First-principles data

With r2SCAN+rVV10, we obtain for a neutral Zn-on-Sn antisite defect (Zn_Sn) in Cu1 Pt1 Sn2 Zn3 (P63/mmc, No. 194) (42-atom host supercell) a DOS near EF (about ±0.4 eV) of 0.239 states/eV per atom.